First-principles data

* amorphous phase of InGaZnO4 (3 K/ps quench), In atom (bonded to 6 O; 3.44 Å from the defect) at an O vacancy (charge 0; the missing O was bonded to 3 Ga; nearest metals Ga at 1.7 Å, Ga at 1.9 Å, Ga at 2.4 Å, Ga at 2.8 Å and Zn at 3.3 Å): DFT (r2SCAN) (remark: such values missed their lab check, which had only other elements; a learned potential made the glass) ¹¹⁵In quadrupolar coupling constant C_Q 187 MHz, electric field gradient asymmetry parameter 0.81